First-principles data

OH-terminated m-ZrO2(001) (7.5 bridging OH nm⁻²), surface O atom (bonded to 3 Zr; 1.8 Å below the surface's top heavy atom; one of 4 alike) by r2SCAN+rVV10 → shortest O-Zr bond distance 2.06 Å, largest bonded O–Zr distance 2.24 Å